Calculated properties

Within diffusion Monte Carlo on cohesion (with LDA's fixed nodes, against r2SCAN+rVV10), Ba2TeSe2 (space group I4/mmm) is found to have a diffusion Monte Carlo correction to the cohesive energy of -0.29 eV per atom.
monoclinic Ba3S4I2 (space group C2/m) was studied in diffusion Monte Carlo on cohesion (with LDA's fixed nodes, against r2SCAN+rVV10), where its diffusion Monte Carlo correction to the cohesive energy equals -0.14 eV per atom.
tetragonal C4H12NBr (space group P4/nmm) was studied in diffusion Monte Carlo on cohesion (with LDA's fixed nodes, against r2SCAN+rVV10), where its diffusion Monte Carlo correction to the cohesive energy equals 0.04 eV per atom.
CaAl2O4 (space group P21/c) was studied in diffusion Monte Carlo on cohesion (with LDA's fixed nodes, against r2SCAN), where its diffusion Monte Carlo correction to the cohesive energy equals -0.01 eV per atom.